Calculated properties

- HfMo4Nb5 (space group P4/mmm, no. 123): DFT (r2SCAN) unscreened free-carrier plasma energy ħω_p 5.87 eV, lowest principal unscreened plasma frequency 4.32 eV, lowest plasmon frequency 11.23 eV, plasmonic figure of merit −ε′/ε″ at 633 nm 0.08, solar energy absorption of an opaque layer 33 %, T_vis of a 10 nm film 17 %
- MgO20Ru4Sr10 (space group I4/m, no. 87): DFT (r2SCAN) magnesium electric field gradient (V_zz) -0.51 ×10²¹ V/m², EFG asymmetry parameter η at the Mg site 0.00, abs(C_Q) for Mg 2.47 MHz, highest Mg NQR frequency 0.740 MHz, ruthenium electric field gradient (V_zz) 4.93 ×10²¹ V/m², EFG asymmetry parameter η at the Ru site 0.66
- Pd4Pt5Zn2 (space group C2/m, no. 12): DFT (r2SCAN) elastic modulus c46 15.7 GPa
- Pt5Sc4Zr (space group P4/mmm, no. 123): DFT (r2SCAN) reflectance at 450 nm 17 %, reflectance at 550 nm 58 %, reflectance at 633 nm 63 %, reflectance at 650 nm 65 %
- La3Cu2Zn3 (space group Cmcm): DFT (r2SCAN) minimum copper–zinc bond distance d_min 2.52 Å, minimum lanthanum–copper bond distance d_min 2.99 Å, minimum lanthanum–zinc bond distance d_min 3.02 Å
- SrRhGa3 (space group P63/mmc): DFT (r2SCAN) unscreened free-carrier plasma energy ħω_p 4.54 eV, lowest principal unscreened plasma frequency 3.72 eV, lowest plasmon frequency 12.79 eV, plasmonic figure of merit −ε′/ε″ at 633 nm 0.46, solar energy absorption of an opaque layer 41 %, T_vis of a 10 nm film 35 %
- K2CrO3 (space group C2/c): r2SCAN+U valence-band hole effective mass at an angle of 4° to c 8.3 m₀
- Ga2Mg5Sn (space group I4/mcm, no. 140): DFT (r2SCAN) V/N 21.4 A^3/atom
- Rb2Sn2SrTe4 (space group C2/m, no. 12): r2SCAN+rVV10 abs(C_Q) for Sr 9.70 MHz, highest Sr NQR frequency 1.53 MHz, tin electric field gradient (V_zz) -8.57 ×10²¹ V/m², EFG asymmetry parameter η at the Sn site 0.26
- LaUO2(CN2) (space group Cm): r2SCAN shifted to the HSE06 gap refractive index along the b axis at 589 nm 1.34, index of refraction at 589 nm along a principal axis tilted 15° from a 1.49, n (λ = 589 nm, E at 17° to c) 2.84
- Au4CuMg2Y (space group R-3m, no. 166): DFT (r2SCAN) energy width ΔE of the hyperbolic window 0.00 eV, average imaginary part of the interband relative permittivity (800–2500 nm) 42
- Cu3V2O9(O2) (space group C2/m): DFT (r2SCAN) b-axis hole effective mass 2.1 m₀, a-axis hole effective mass 7.6 m₀
- C7H6HgI2N2 (space group P21/c): r2SCAN+rVV10 energy separation between the two highest valence bands 0.00 eV
- ZrS2 (space group R-3m): r2SCAN+rVV10 mean net atomic charge of Zr from Bader analysis 2.20 e, mean net atomic charge of S from Bader analysis -1.10 e
- ClLaTe (space group Pnma, no. 62): DFT (r2SCAN) non-SOC r2SCAN band gap 1.21 eV
- Br4CdCsTl (space group P2_1/m, no. 11): r2SCAN+rVV10 avg. Bader vol. (Cs) 39.9 Å3, avg. Bader vol. (Tl) 32.0 Å3, avg. Bader vol. (Cd) 19.6 Å3, avg. Bader vol. (Br) 39.4 Å3